SiO2 on the polar faces of 4H-SiC, C atom (bonded to 1 H at 1.09 Å and 3 Si at 1.85 to 1.86 Å; bonded to the added H; 3.9 Å into the 4H-SiC from the interface at the Si face (0001) of 4H-SiC) at a Si vacancy with added 2 H (charge -1; spin moment 1 μB; 3.4 Å into the 4H-SiC from the interface at the Si face (0001) of 4H-SiC) in a stack by r2SCAN ΔSCF on HSE06 geometries (remark: atoms' shifts narrowly missed their lab check; one small model of the interface; the mean of any spin-split line) => ΔE_B(C 1s) relative to the same atom in the defect-free system -0.47 eV
Hf0.25Zr0.75O2 in the antipolar Pbca structure with a cation-site Si doping level of 6.25%, 0 GPa, Zr23Hf7Si2O64 quasirandom supercell, single configuration by r2SCAN (remark: not checked against measurements) => shortest pseudocubic lattice parameter 5.019 Å, intermediate pseudocubic lattice constant 5.087 Å, longest pseudocubic lattice parameter 5.218 Å
layered hexagonal (held flat) AlN with Si on 6.25% of the cation sites and compensating vacancies on 2.08% of the cation sites, clamped to the wurtzite phase's (0001) plane at -1% biaxial strain, one quasi-random Al44Si3N48 cell by PBEsol (remark: not checked against measurements) => unit-cell dimension a 3.073 Å, cell parameter c 4.485 Å
TiO2 in the rutile structure with Dy on 1 of the Ti sites and F on 1 of the O sites in 16 formula units, most stable ordering identified (Cm), optimized at zero stress by HSE06 on r2SCAN+rVV10 geometries (remark: not checked against measurements; the rutile cell can't hold a distortion that may lower it; 4f levels left out) => theoretical E_g 3.51 eV
amorphous indium gallium zinc oxide with an atomic ratio of In:Ga:Zn = 4:1:1, O atom (bonded to 4 In; 3.20 Å from the defect) at interstitial H (charge +1; as a hydroxyl; nearest metals In at 2.5 Å, In at 2.5 Å, In at 2.8 Å, In at 3.0 Å and In at 3.3 Å) by HSE06 on r2SCAN geometries (remark: such values missed their lab check; a learned potential made the glass) => ¹⁷O C_Q -2.60 MHz
atomic N adsorbate/RuAl(110) (mixed Al/Ru termination) by rev-vdW-DF2 => minimum adsorbate–surface N–Ru distance 1.86 Å, minimum adsorbate–surface N–Al distance 2.03 Å
H* on Al/Cu-terminated η2-CuAl(001) (b < c < a), 1.23 nm² surface supercell by optB88-vdW//rev-vdW-DF2 (remark: not checked against measurements; the surface itself rearranges) => mean reaction energy per adsorbate for forming the adlayer from H2(g), at 12.2 nm⁻² -0.02 eV, mean reaction energy per adsorbate for forming the adlayer from H2(g), at 14.6 nm⁻² -0.03 eV, mean reaction energy per adsorbate for forming the adlayer from H2(g), at 16.2 nm⁻² -0.01 eV, mean reaction energy per adsorbate for forming the adlayer from H2(g), at 20.3 nm⁻² 0.04 eV
rhombohedral LaAlO3 (space group R-3c), N on O's site next to a vacancy of La, in its lowest form at each charge by DD-r2SCAN (remark: rough, as the host's stress is far from linear; its two charges lie on unlike sites or axes; not checked against measurements) => dε(+1/-3)/dP, referenced to the VBM 0 meV/GPa, pressure derivative of the (+1/-3) level depth below the conduction-band minimum -8 meV/GPa
amorphous indium zinc oxide with an atomic In:Zn ratio of 1:1, O atom (bonded to 1 In and 2 Zn at 1.88 to 2.04 Å), pristine structure from quench run 5 by HSE06 on r2SCAN geometries (remark: such values missed their lab check; a learned potential made the glass) => ¹⁷O C_Q 3.68 MHz
otherwise H-passivated C(110) diamond surface, reaction NH3(g) → NH2* + H* (dissociative adsorption) at two bonded surface atoms (bare C and bare C), surface cell area 1.07 nm² by transition-state theory on HSE06-D3(BJ)//r2SCAN+rVV10 (remark: r2SCAN+rVV10 missed its lab check on barriers) => log rate (base 10, s⁻¹ per free site) with the gas at 1 Torr as the initial state, at 700 °C -3.5, log rate (base 10, s⁻¹ per free site) with the gas at 1 Torr as the initial state, at 900 °C -2.5, log rate (base 10, s⁻¹ per free site) with the gas at 1 Torr as the initial state, at 1100 °C -1.8
the product complex of the gas-phase protolysis AlF3 + HBr → AlBrF2 + HF, singlet by PBE0-D3(BJ)//ωB97X-D3(BJ) (remark: not checked against measurements) => enthalpy relative to the separated reactants at 298 K -40.4 kJ mol⁻¹
monoclinic gallium sesquioxide, Br_{O} center, O site surrounded by 3 Ga atoms averaging 1.91 Å away, m_tot(q = +2) = 1 μB, m_tot(q = +1) = 0 μB by HSE06 (remark: one charge is never the lowest (negative U)) => ε(2+/+) − E_v 0.23 eV, E_c − ε(2+/+) 3.98 eV
hafnium zirconate (space group Pc, #7), (La_{Zr} + V_{O}) complex, polar orthorhombic phase, Hf and Zr in alternate (001) planes, charge +1, on the O site with 2 Zr at 2.04 to 2.16 Å and 1 Hf at 2.13 Å, atom: O with 2 Hf at 2.10 to 2.22 Å, 1 Zr at 2.17 Å and 1 La at 2.45 Å, 2.4 Å from the defect by r2SCAN => O Bader charge q (ground state) -1.33 e, Δq_Bader(O) relative to the pristine bulk 0.01 e
amorphous indium gallium zinc oxide with an atomic ratio of In:Ga:Zn = 3:1:1, In atom (bonded to 5 O and 1 H; to 6 O without the defect; 2.01 Å from the defect) at an O vacancy holding one H (charge +1; as H on metal; the missing O was bonded to 3 In and 1 Zn; nearest metals In at 2.1 Å, In at 2.2 Å, Zn at 2.6 Å, In at 2.7 Å and Zn at 2.9 Å) by r2SCAN (remark: such values missed their lab check, which had only other elements; a learned potential made the glass) => ¹¹⁵In C_Q -112 MHz, electric-field-gradient (EFG) asymmetry η 0.53
molybdenum hemicarbide (space group Pbcn, #60), vacancy-mediated gold diffusion, on the Mo site, paired with a V_Mo, axes a < c < b by r2SCAN (remark: not checked against measurements) => vacancy–solute binding energy, positive for attraction 0.57 eV
fluorinated monoclinic HfO2(001), with 7.6 bridging F per nm², then modified (O replaced by 2 F: 5.7 per nm²), recoil ejection of F from the surface, kick along the outward normal to the F atom, which has 3 F-Hf bonds to the surface and lies 2.37 Å below the highest atom, 1.06 nm² cell at 0 K by r2SCAN molecular dynamics (remark: not checked against measurements; it passes close to another atom; a weaker kick sends it skimming sideways, and might free it in the end; from the kinematics of one elastic head-on hit from behind, so not a sputtering threshold) => minimum incident He ion energy to reach the recoil threshold 28.3 eV, minimum incident Ne ion energy to reach the recoil threshold 16.3 eV, minimum incident Ar ion energy to reach the recoil threshold 18.6 eV, minimum incident Kr ion energy to reach the recoil threshold 27.0 eV, minimum incident Xe ion energy to reach the recoil threshold 36.9 eV, electron energy E_e required to produce the threshold recoil in a head-on elastic collision 126 keV
α-cristobalite SiO2(101) with a single-silanol density of 4.9 nm⁻², loss peak (mostly the antisymmetric C-H stretch of CH3 bonded to Si) in the infrared difference spectrum (after less before, reacting groups only, field normal to the surface, 20 cm-1 line width) of the step O-SiMe3* + Si2Cl6 → O-Si(SiCl3)Cl2* + SiMe3Cl (earlier: SiMe3(NMe2) binds at O-H and loses NMe2 as HNMe2; SiCl3 = trichlorosilyl), 1.6 nm² supercell by r2SCAN+rVV10 (remark: such values missed their lab check in r2SCAN+rVV10; the product may have lower forms) => ω_harm 3097 1/cm
BN (space group F-43m), Ni on B's site, charge 0, spin 3/2, about Td symmetry, nucleus: B with 4 N at 1.56 Å, 3.61 Å from the atom with the most spin, mean of 6 alike by DD-PBE0 on HSE06 geometries => isotropic hyperfine parameter a for ¹¹B -0.14 MHz, ¹¹B anisotropic hyperfine constant b (A∥ = a + 2b) 0.48 MHz, ¹¹B quadrupolar coupling constant C_Q -0.04 MHz, Voronoi spin population of the atom 0.000 electrons
gas-phase oxidative addition Ir(EtCp)(CO) + NH3 → IrH(EtCp)(NH2)(CO) by ωB97X-D3(BJ) => Hirshfeld charge of Ir in the first reactant 0.02 e, length of the reacting N–H bond in the second reactant 1.01 Å, Mayer bond order of the reacting N-H bond in the second reactant 1.00, Hirshfeld partial charge on the N atom of the second reactant -0.33 e
solid Dy(thd)3(bipy), molecular solid crystallizing in P-1, primitive cell containing 2 formula units by rev-vdW-DF2 => mean Dy–O bond distance 2.316 Å, mean Dy–N bond distance 2.575 Å, min. intermol. H-H dist. 2.03 Å, shortest C···H contact between neighbouring molecules 2.69 Å, min. intermol. C-C dist. 3.38 Å
monoclinic zirconium(IV) oxide (space group P2_1/c, #14), (Al_{Zr} + Hf_{Zr}) complex, charge 0, spin 1/2, about C1 symmetry, nucleus: Al with 6 O at 1.85 to 2.11 Å, part of the defect, 2.11 Å from the atom with the most spin by PBEsol on HSE06 geometries (remark: a lower, rearranged state exists; the isotropic part lacks core polarization) => ²⁷Al isotropic hyperfine coupling constant -15.6 MHz, b(²⁷Al) = (A_∥ − A_iso)/2 0.51 MHz
Al7ScN8 (space group Cm, #8), Ag_{i} center, chemically ordered alloy by HSE06 (remark: a lower state may be missing; less sure for a partly filled d or f shell; a charge may not be stable; the carriers may be the host's own; the host's gap may be too narrow; this method missed its lab check) => ε(2+/+) − E_v 0.06 eV, E_c − ε(2+/+) 5.29 eV
the reactant complex of the gas-phase oxidative addition MoHCp(CO)2 + Si2H6 → MoH(SiH3)2Cp(CO)2, singlet by ωB97X-D3(BJ) => Mayer bond order (MBO) of the additional H–Si bond linking the reactants 0.24, sum of Hirshfeld atomic charges Σq over the fragment from reactant 1 0.15 e
atomic Si on the stepped (321) facet of Mo, silicon coverage of 1.8 nm⁻², most stable position by rev-vdW-DF2 => Si height above the topmost atoms of the clean surface 0.69 Å, Si–Mo nearest-neighbour distance 2.53 Å, net Bader charge of Si -0.40 e
single As vacancy near where HfO2 meets the In-terminated (001) face of InAs, 1.9 Å deep in InAs, measured from interface 1 (upper cation-terminated (001) face of InAs against HfO2), 4 In neighbours by HSE06 (remark: one site in one model; one charge is only metastable; includes a wider rearrangement of the stack; not converged with the cell's size; this method missed its lab check) => E_t − E_v (-2/-3), a-HfO2 3.41 eV, E_C − E_t (-2/-3, a-HfO2) 2.14 eV, (-3/-4) charge transition level above the VBM of InAs 1.88 eV, E_c − E(-3/-4), InAs -1.64 eV, E_t − E_v (-3/-4), a-HfO2 4.36 eV, E_C − E_t (-3/-4, a-HfO2) 1.19 eV
AlGaSb2 (space group P-4m2, #115), Gd_{Ga} center, ordered alloy, chemical potentials referenced to the elemental phases by rev-vdW-DF2 with HSE06 band edges (remark: the guest's 4f shell is frozen; not checked against measurements) => formation energy with the Fermi level at midgap 0.23 eV, stable charge state q at midgap E_F 0.00 e
Si(OSiH3)3-H + Br2 reaction in water oxidizing the Si-H bond (cluster model of silicon's native oxide), oxidation by a one-step mechanism, 1 mol dm⁻³ etchant, 3 explicit water molecules added by ωB97M-V/C-PCM//B3LYP-D4 (remark: this method missed its lab check) => ΔG_RC relative to isolated reactants (T = 25 °C) 37.9 kJ mol⁻¹, Gibbs energy of the transition state relative to the separated reactants (Si-O forms, H-Br forms, Si-H breaks and Br-Br breaks, 25 °C) 67.1 kJ/mol, ΔG(separated reactants → product complex) at 25 °C -223.9 kJ mol⁻¹
fluorinated (111) surface of cubic bixbyite In2O3 with 3.4 bridging F atoms per nm², surface In atom (bonded to 5 O, and to O of the adsorbate; 1.5 Å below the adsorbate-free surface's top heavy atom; one of 2 alike) beside reacted HCOOH (split into CHO2 (on In) and H (on O)), adsorption density 0.56 nm⁻² by PBEsol ΔSCF on r2SCAN+rVV10 geometries (remark: its lab check passed, but had no case like this; other products may be lower) => ΔE_B(In 3d5/2) relative to the substrate line 0.36 eV
sapphire (aluminum(III) oxide), Rh_{i} center, charge +1, spin 1, about S6 symmetry, nucleus: Al with 6 O at 1.82 to 2.09 Å and 1 Rh at 2.24 Å, 2.24 Å from the atom with the most spin, mean of 2 alike by HSE06 (remark: the isotropic part lacks core polarization) => aluminum-27 A-tensor principal value closest to zero -14.8 MHz, principal ²⁷Al hyperfine coupling of second-largest magnitude -16.9 MHz, ²⁷Al principal hyperfine constant A_ii (largest in magnitude) -16.9 MHz
breaking by F⁻ in the presence of NH4⁺, in water, of the Si-Si bond of an edge SiH2-Si on a ten-atom silicon cage capped with H (a (100)-face cluster model of silicon), explicit solvation by 3 extra waters, 1 molar etchant in preassociated form, associative channel by ωB97M-V/C-PCM//B3LYP-D4 (remark: this method missed its lab check) => ΔG_RC relative to isolated reactants (T = 25 °C) 38.5 kJ mol⁻¹, G(TS1) − G(separated reactants) for Si–F formation at 25 °C 64.7 kJ mol⁻¹, G_rel of the 1st intermediate (adduct, T = 25 °C, referenced to separated reactants) 58.8 kJ mol⁻¹, ΔG(separated reactants → TS2) for Si–Si bond cleavage at 25 °C 91.9 kJ mol⁻¹, relative free energy of the bond-cleaved second intermediate bearing a new group on its center (25 °C, sum of isolated reactants set to zero) 72.8 kJ mol⁻¹, ΔG(TS3) vs. separated reactants (Si–O formation, H transfer, 25 °C) 96.6 kJ mol⁻¹
gaseous W(NO), name: nitrosyltungsten by binary-encounter-Bethe (BEB) theory on G0W0 levels//ωB97X-D3(BJ) (remark: not checked against measurements; a ground state's spin is unsure; spin-contaminated) => total EI cross section (10 eV) 1.04 Å², total EI cross section (12 eV) 2.23 Å², total EI cross section (15 eV) 3.74 Å², total EI cross section (20 eV) 5.97 Å², total EI cross section (30 eV) 8.60 Å², total EI cross section (50 eV) 10.4 Å²
gaseous Te(tBu)Cl, name: (tert-butyl)chlorotellurium by binary-encounter-Bethe (BEB) theory on G0W0 levels//ωB97X-D3(BJ) (remark: this method missed its lab check) => peak electron-impact TICS 20.8 Å²